Calculated properties

PtCoNi14 [#38] by DFT (PBEsol) => density of states within about 0.4 eV of the Fermi energy 1.503 states/eV per atom, spin polarisation in the vicinity of the Fermi level -64.25 %, largest on-site spin moment 1.736 μ_B